Within transition-state theory on optB88-vdW//r²SCAN+rVV10, the reaction RuO4 → RuO3* + O* at a full inhibitor layer of butylphosphonic acid (bound by BuPO3H2 → PC4H10O3* + ½ H2; 5.4 per nm²), less one molecule per cell, on bare Cu(111) (1.48 nm² cell, gas at 10 Pa) (remark: not checked against measurements; from a constrained structure, not a true saddle; the adsorbed precursor is ionized, so this holds only at about one per cell; the inhibitors move aside, over an unknown barrier; the product can fall back, so it assumes a further step that takes 1 s; the reference layer relaxed to a lower form; the top may be a constrained point on the way into the layer; with estimated vibrations) is found to have a base-10 logarithm of the per-site net rate in s⁻¹ at 150 °C, assuming no competing reactions of -4.6, a base-10 logarithm of the per-site net rate in s⁻¹ at 250 °C, assuming no competing reactions of -6.1 and a base-10 logarithm of the per-site net rate in s⁻¹ at 350 °C, assuming no competing reactions of -7.1.
The band of the bend of SiH bonded to three Si (4 modes per cell) at the reacting site before the step AsH3(g) → AsH2* + H* (at two bonded surface atoms (bare Si and bare Si)) on otherwise H-passivated (110) surface of Si (cell area 1.3 nm²) was studied in DFT (PBEsol) (remark: not checked against measurements; rough, from few k-points), where its infrared intensity per cell, sum of the two in-plane polarizations equals 1100 km/mol.
gaseous B(iPr)Cl2 (name: dichloro(isopropyl)borane) was studied in ωB97X-D3(BJ), where its B–C distance (center to ligand) equals 1.568 Å, its B–Cl distance (center to ligand) equals 1.754 Å, its smallest C–B–Cl valence angle equals 121 °, its largest angle subtended at B by C and Cl equals 122 ° and its angle between two B–Cl bonds equals 117 °.
Within r²SCAN+rVV10, a pseudomorphic Re monolayer on Ru(0001) (remark: the added element's arrangement is assumed) is found to have a d-band centre of top-layer Re with respect to EF of -0.79 eV.